We ran hybrid DFT (HSE06) on an orthorhombic Nb₂Co₃Cu(110) slab (space group Ama2) (film 8.5 angstroms in thickness) and found that its net magnetization is 0.9 μ_B/atom.
When a triclinic Mn₂CuAs₂O₈(001) slab (space group P1̄) (film 12.3 angstroms in thickness) is calculated with DFT (r2SCAN), the net magnetization is 0.8 μ_B/atom.
We ran hybrid DFT (HSE06) on a trigonal SrFeO₆I(112̄0) slab (space group P312) (film 5.2 angstroms in thickness) (remark: not the ground state; doubtful: two programs disagree under PBEsol) and found that its net magnetization is 0.3 μ_B/atom.
We ran HSE06+D3(BJ) on a sheet of Ti3VTe8 (space group R-3m) (1 layer) (remark: doubtful: the cells may be in different spin or electronic states, so their differences needn't come from the stated change) and found that its net magnetization is 0.2 μ_B/atom.
When the (11-20) surface of Co2Cu3Al2 (space group R3m) (6.5 Å film) is calculated with DFT (r2SCAN), the net magnetization is 0.5 μ_B/atom.
When CrPd4 (space group I4/m) is calculated with DFT (r2SCAN) (remark: not the ground state), the net magnetization is 0.7 μ_B/atom.
We ran DFT-PBEsol on cubic TiVFeCo (space group F4̄3m) and found that its net magnetization is 0.4 μ_B/atom.
We ran WC on cubic UPt₅ (space group F4̄3m) and found that its net magnetization is 0.1 μ_B/atom.